BaCeMn₂O₆ [No. 123] by HSE06 => density of states within about 0.2 eV of the Fermi level 0.347 states/eV per atom, spin polarisation near the Fermi level 100 %, largest spin moment on one atom 3.218 μB
RuCoNi₂Al₄ [No. 38] by r2SCAN => density of states within about 0.2 eV of the Fermi level 0.304 states/eV per atom, spin polarisation near the Fermi level 32.59 %, largest spin moment on one atom 0.920 μB
SrAu₃ [No. 166] by v2-sregTM => density of states within about 0.2 eV of the Fermi level 0.315 states/eV per atom, mean Fermi velocity 7.785 10⁵ m/s
WCu5 [Amm2] by PBEsol => density of states within about 0.2 eV of the Fermi level 0.533 states/eV per atom
η-AuSn₄ [No. 68], applied [010]–[001] shear of +3% by PBEsol => density of states within about 0.2 eV of the Fermi level 0.445 states/eV per atom, shear stress 0.156 GPa
CrV₃ [No. 129] by AM05 => density of states within about 0.2 eV of the Fermi level 1.301 states/eV per atom
ZrSi₃C₂Ge₂ [No. 8], under an applied pressure of 1.5 GPa by SCAN => density of states within about 0.2 eV of the Fermi level 0.125 states/eV per atom
AuCu₂Li [No. 119], lattice parameters set to AuCu₂Mg values by BEEF-vdW => density of states within about 0.2 eV of the Fermi level 0.308 states/eV per atom, mean Fermi velocity 9.140 10⁵ m/s
Co₂CuAl₄ [No. 12] by HSE06 => density of states within about 0.2 eV of the Fermi level 0.248 states/eV per atom, spin polarisation near the Fermi level -23.91 %, largest spin moment on one atom 1.608 μB
Heusler TiNi₂Al, (001)-plane biaxial strain: +1.6%, cell clamped out of plane by LDA => density of states within about 0.2 eV of the Fermi level 0.863 states/eV per atom, mean Fermi velocity 2.959 10⁵ m/s, energy relative to the unstrained cell 7.450 meV/atom, mean in-plane stress, positive in tension 6.173 GPa
ScCd₂Zn [No. 225], lattice parameters set to ScAu₂Zn values by mBEEF => density of states within about 0.2 eV of the Fermi level 0.299 states/eV per atom, mean Fermi velocity 8.116 10⁵ m/s
NbO2 [I41/amd], +1.5% biaxial strain in the (001) plane by PBEsol => density of states within about 0.2 eV of the Fermi level 0.279 states/eV per atom, energy relative to the unstrained cell 11.00 meV/atom, mean in-plane stress, positive in tension 9.831 GPa
Ca2CeAgS4 [P2/m] by PBEsol => density of states within about 0.2 eV of the Fermi level 1.180 states/eV per atom, spin polarisation near the Fermi level 94.02 %, largest spin moment on one atom 0.832 μB
CoNi6Sb [P4/mmm] by AM05 => density of states within about 0.2 eV of the Fermi level 1.315 states/eV per atom, spin polarisation near the Fermi level -71.64 %, largest spin moment on one atom 1.854 μB
UNiSn₅ [No. 123] by HSEsol => density of states within about 0.2 eV of the Fermi level 0.452 states/eV per atom, spin polarisation near the Fermi level 11.01 %, largest spin moment on one atom 2.499 μB
Nb₇Si [No. 139] by PBEsol => density of states within about 0.2 eV of the Fermi level 1.056 states/eV per atom
NiIr2Si2 [P-3m1], on the lattice of RuIr2Si2 by r2SCAN => density of states within about 0.2 eV of the Fermi level 0.548 states/eV per atom
anti-CdI2-type Ta₂C by TASK => density of states within about 0.2 eV of the Fermi level 0.218 states/eV per atom
CoIrSi [No. 194] by optB88-vdW => density of states within about 0.2 eV of the Fermi level 0.660 states/eV per atom
Fe₅Ga [No. 12], FM spin arrangement by r²SCAN+rVV10 => density of states within about 0.2 eV of the Fermi level 0.483 states/eV per atom, spin polarisation near the Fermi level -23.55 %, largest spin moment on one atom 2.736 μB
CaNiSn [P4/nmm] by HLE17 => density of states within about 0.2 eV of the Fermi level 0.730 states/eV per atom
CdFeIr2 [Fm-3m] by PBEsol+SOC => density of states within about 0.2 eV of the Fermi level 0.541 states/eV per atom, largest spin moment on one atom 3.129 μB, largest orbital moment on one atom, in size 0.113 μB
Rh₃IrAl₄ [No. 123] by r2SCAN => density of states within about 0.2 eV of the Fermi level 0.265 states/eV per atom
Lu₄ZrAg₅ [No. 123], lattice parameters set to Sc₄ZrAg₅ values by LDA => density of states within about 0.2 eV of the Fermi level 0.721 states/eV per atom
ZnNiN [No. 123] by WC (remark: doubtful: the average over energy may be far from the value at the Fermi level itself, and can even change the other way) => density of states within about 0.2 eV of the Fermi level 0.755 states/eV per atom
Ni₂CuSe₆ [No. 12], ε_[010] = +2%, uniaxial by HSE12 => density of states within about 0.2 eV of the Fermi level 0.406 states/eV per atom
Fe₂C [No. 140], under an applied pressure of 8 GPa by PBEsol => density of states within about 0.2 eV of the Fermi level 0.948 states/eV per atom, spin polarisation near the Fermi level -23.62 %, largest spin moment on one atom 1.534 μB, magnetocrystalline anisotropy (positive for an easy axis) -0.005 meV/atom, magnetocrystalline anisotropy per volume (positive for an easy axis) -0.099 MJ/m³, orbital moment of the most magnetic element 0.023 μB
Sc3SiCP2N [Pm] by HSE06 => density of states within about 0.2 eV of the Fermi level 0.024 states/eV per atom
UCo2P2 [P4/nmm] by PBEsol (remark: doubtful) => density of states within about 0.2 eV of the Fermi level 1.367 states/eV per atom, spin polarisation near the Fermi level 84.42 %
Nb₂PtPd₃ [No. 25], (100) biaxial strain, ε = +1.5% by HSE06 => density of states within about 0.2 eV of the Fermi level 0.467 states/eV per atom
Zr₄NiIrGe₂Si₂ [No. 8] by r²SCAN+rVV10 => density of states within about 0.2 eV of the Fermi level 0.474 states/eV per atom
TiNb₄ [No. 12], ε_[100] = +0.8%, uniaxial by LDA => density of states within about 0.2 eV of the Fermi level 1.486 states/eV per atom